Simulation summary

With HISS+SOC, we obtain for the HgZn2S2Se (11-20) surface [P3m1] (4.0 Å film) an ionization potential (IP) of 6.79 eV. With r²SCAN, we obtain for substitutional cadmium on the aluminum site (Cd_Al) (site 4 of 4) in Al7N2As5 [Cm] (1 in 14) a theoretical highest occupied to lowest unoccupied eigenvalue gap of 0.000 eV. With GGA-PBEsol, we obtain for a neutral missing antimony atom (v_Sb) (next to 4 Ga) in InGa4AlSb6 [P2] (24-atom cell) (remark: doubtful) a net spin magnetization integrated over the cell of 0.213 Bohr magnetons and a highest spin moment of any atom of 0.016 Bohr magnetons. With vdW-DF2, we obtain for a neutral Te vacancy (site 2 of 4) in Cd4ZnSTe4 [Cm] (30-atom cell, from the pure elements) (remark: doubtful: it includes the strain energy of another functional's geometry) a defect formation energy of 0.86 eV. With r²SCAN, we obtain for Ca2MgS3 [P-3m1] a theoretical widest band gap in the vicinity of the Fermi level of 2.969 eV and a theoretical highest occupied to lowest unoccupied eigenvalue gap of 2.969 eV. Calculations on substitutional oxygen on the boron site (O_B) in Pt3B [P6322] (1 in 6) with r²SCAN yield an a-axis length of 5.326 angstrom, a unit cell dimension c of 4.865 angstrom, an average of the 6 shortest interatomic distances from the doping site of 2.350 angstrom and a ΔV/V (per-atom volumes) of 1.723 %. Calculations on the SrAl2As2 (11-20) surface [P63/mmc] (8.0 Å film) with vdW-DF2 yield a conduction band minimum below the vacuum level of 3.48 eV. With TASK, we obtain for SrTeF6 [C2/m] (remark: doubtful) a CBM effective mass of 1.71 m_0. With HISS, we obtain for a (100) film of KCuO2 (about 9 Å thick, with Rb for the outermost K) a theoretical VBM–CBM gap of 3.31 eV. Calculations on substitutional gallium on the aluminum site (Ga_Al) (next to 9 Al and 3 Zn) in Ag3Zn2Al6 [R-3m] (1 in 24) with r²SCAN+D3(BJ)-ATM yield an average DOS within approximately ±0.4 eV of the Fermi level of 0.310 states/eV per atom. With LDA, we obtain for neutral antisite bromine on the phosphorus sublattice (Br_P) in Zn2PBr [I-42d] (32-atom cell, from the pure elements) (remark: doubtful: it includes the strain energy of another functional's geometry) a defect formation energy of 1.83 eV. With r²SCAN, we obtain for substitutional calcium on the strontium site (Ca_Sr) (next to 10 Ag and 8 Zn) in Sr2Ag5Zn5 [Pmmm] (1 in 4) an average DOS within approximately ±0.4 eV of the Fermi level of 0.417 states/eV per atom. With PET-OMAD-S+D3(BJ) (machine-learned potential), we obtain for Sb2SeTe2 [C2/m] a ΔHf of -0.14 eV/atom. Calculations on CaPbTi2O6 [Amm2] with BLYP yield a theoretical widest band gap in the vicinity of the Fermi level of 2.356 eV and a theoretical highest occupied to lowest unoccupied eigenvalue gap of 2.356 eV. Calculations on Fe6CoPd5 [Immm] with PET-OMat-S (machine-learned potential) (remark: without LO-TO splitting) yield a maximum zone-center phonon frequency (no LO-TO splitting) of 236 cm-1. With WC, we obtain for substitutional carbon on the gallium site (C_Ga) in chalcopyrite CuGaS2 (25% C) a theoretical highest occupied to lowest unoccupied eigenvalue gap of 0.000 eV. Calculations on the KLiCu2Cl4 (001) surface [I222] (8.0 Å film) with HSE yield a conduction band minimum below the vacuum level of 2.37 eV. With r²SCAN, we obtain for the SrRhZnIn (11-20) surface [R3m] (4.4 Å film) a specific surface energy of 0.82 J/m^2. Calculations on Nb5Pt [Cmmm] with MACE-MPA-0 (machine-learned potential) yield a ΔHf of -0.26 eV/atom. With HSE, we obtain for Ba3MgAg2 [P4/mmm] an average DOS within approximately ±0.2 eV of the Fermi level of 0.900 states/eV per atom. With GGA-PBEsol, we obtain for YScFe2CGe2 [Cm] a Debye temperature from elastic constants of 452.9 K. Calculations on LaCu2Zn2 [I4/mmm] with r²SCAN+D3(BJ) yield an average DOS within approximately ±0.4 eV of the Fermi level of 0.622 states/eV per atom. With GGA-PBEsol, we obtain for substitutional sulfur on the oxygen site (S_O) (5-fold site) in KBa3Ru2O9 [P-3m1] (1 in 18) (remark: not the ground state; doubtful: the cell isn't fully relaxed) a substitutional energy of 1.65 eV. Calculations on a slab cut parallel to the (001) plane of ThC (about 8 Å thick, with Nb for the outermost Th) with HSE yield a theoretical VBM–CBM gap of 0.00 eV.